First-principles data

rev-vdW-DF2 run on TaMo2WSe8 in Pmm2 finished: cell volume per atom = 20.8 Å^3/atom
PET-OMat-S (machine-learned potential) run on Ni6 Pd1 Pt1 in Pmm2, orthorhombic finished: cell volume per atom = 12.1 Å^3/atom
DFT (PBEsol) run on Cd2 Se1 Te3 Zn2 in P3m1, trigonal, I_Te defect (site 2 of 3), 1 out of 12 finished: ΔE_sub = 0.44 eV
DFT (PBEsol) run on Au3 Mg2 Ti1 in P4/mmm, tetragonal, (1 0 1) face, 12.0 Å slab finished: electronic density of states near the Fermi level (within about 0.2 eV) = 0.595 states/eV per atom, electron spin polarization in an energy window around EF = 11.81 %, largest on-site spin moment = 0.777 μ_B